{"formula": "Au2AgZn", "sg": "P4mm", "xc": "GGA-PBEsol", "resistivity at 300 K [μΩ cm]": 6.4}
{"formula": "La2YNi2", "sg": "Cmmm", "xc": "r²SCAN", "resistivity at 300 K [μΩ cm]": 58.9}
{"formula": "SrPd2GeP", "sg": "I4mm", "xc": "GGA-PBEsol", "resistivity at 300 K [μΩ cm]": 28.7}
{"formula": "TaWC", "sg": "Cm", "xc": "r²SCAN", "resistivity at 300 K [μΩ cm]": 37.4}
{"formula": "HfTi2IrAu2Al3", "sg": "Amm2", "xc": "r²SCAN", "resistivity at 300 K [μΩ cm]": 68.6}
{"formula": "D019 Sc3In", "xc": "GGA-PBEsol", "remark": "doubtful", "resistivity at 300 K [μΩ cm]": 112.7}
{"formula": "MoAg", "sg": "Amm2", "xc": "GGA-PBEsol", "resistivity at 300 K [μΩ cm]": 60.8}
{"formula": "V5RuGa2", "sg": "P-4m2", "xc": "GGA-PBEsol", "remark": "doubtful", "resistivity at 300 K [μΩ cm]": 145.9}